Calculated properties

* Rb₂PdH₆ (Fm3̄m, no. 225): GGA-PBEsol formation energy -0.29 eV/atom